Calculated properties

## Ge₃SiTa₄Ti₄ (Amm2), lattice parameters set to Zr₄Ta₄SiGe₃ values
rMS-RPBEl results
electronic DOS in a window of about ±0.4 eV centered on the Fermi energy: 0.633 states/eV per atom

## B₂Se₄Sn (I422)
rMS-RPBEl results
volume: 22.2 Å³ per atom

## Ag₂GeHgTe₄ (I-42m), +0.5% (100) biaxial strain
r2SCAN meta-GGA results
volume: 32.4 Å³ per atom

## HgS₂Sn (P4/mmm)
rev-vdW-DF2 results
ΔHf: -0.36 eV/atom

## ordered MgSe₀.₅Te₀.₅ (P3m1)
BLYP results
calculated minimum direct energy gap: 1.865 eV

## CuHf₂NZr (P4/mmm)
PET-OMAD-S (machine-learned potential) results
Hill-averaged shear modulus GH: 69.69 GPa
VRH-averaged elastic modulus E: 182.6 GPa
elastic stiffness coefficient c11: 296.9 GPa
elastic stiffness coefficient c12: 100.7 GPa
elastic stiffness coefficient c13: 89.80 GPa
elastic stiffness coefficient c33: 288.8 GPa

## GaInSTe (Pmn2₁)
DFT (PBEsol) results
transverse sound velocity vt of the polycrystalline aggregate: 1.861 km/s
θD^el: 207.4 K

## CuHfMgRu (F-43m)
DFT (PBEsol) results
electronic DOS in a window of about ±0.2 eV centered on the Fermi energy: 0.623 states/eV per atom
⟨vF⟩: 4.701 10⁵ m/s
Hill-averaged shear modulus GH: 43.08 GPa
VRH-averaged elastic modulus E: 117.5 GPa
elastic stiffness coefficient c11: 172.3 GPa
elastic stiffness coefficient c12: 128.4 GPa